Computed values

compound, space group, system, theory, remark, result
MoRhAl₂, P4/mmm, -, MACE-MPA-0 (machine-learned potential), -, heat of formation -0.51 eV per atom
HfSiC₂, P4̄m2, -1% uniaxial strain along [100], PET-OMat-S+D3(BJ) (machine-learned potential), -, cell volume per atom 12.9 Å³ per atom
ordered Hf₀.₅Ti₀.₅N, P6̄m2, -, DFT (r2SCAN), without LO-TO splitting, top zone-centre optical mode 674 1/cm
MoW₂, I4/mmm, -, WC, -, electronic density of states near the Fermi level (within about 0.2 eV) 0.521 states/eV per atom; mean magnitude of the group velocity on the Fermi surface 7.312 10⁵ m/s